DFT results

Task: estimate the transition-state theory on rev-vdW-DF2//r2SCAN+rVV10 (no better than guessing on published processes) result for the initial uptake of tetrakis(tert-butoxo)hafnium after the inhibitor (dimethylamino)trimethylsilane (100 Pa; a full layer wherever it stays) on clean Cu(111) surface versus an a-SiO<sub>2</sub> surface with 4.1 OH groups per nm² (precursor at 10 Pa) (remark: this method missed its lab check on sticking probabilities; first steps on ideal surfaces, not a film's selectivity; one patch of a glass that a learned potential made; the slab has a lower form; this approach missed its lab check on selectivity; uptake on SiO2 is rough).
Answer: log10 of the uptake rate ratio of Cu(111) to SiO<sub>2</sub> at 150 °C 29.2